Calculated properties

Within r2SCAN with HSE06 band edges, the H_i defect in MgAgAs-type hafnium nickel tin (in the growth that favours it most) is found to have a formation energy with Fermi level in mid gap of 1.09 eV.